DFT results

When SnLi2F6 (P-31m, no. 162) (element: Sn) is calculated with r2SCAN, harmonic, the root-mean-square displacement of Sn along one axis at 298 K by r2SCAN is 0.072 Å.